{"formula": "HfZr2VN2", "sg": "Amm2", "xc": "MACE-MPA-0 (machine-learned potential)", "highest zone-center phonon frequency of the computed cell [cm⁻¹]": 468.7}
{"formula": "BaSrBi2S5", "sg": "Cm", "case": "+3.6% shear, axes [100] and [010]", "xc": "r2SCAN", "calculated bandgap [eV]": 1.68}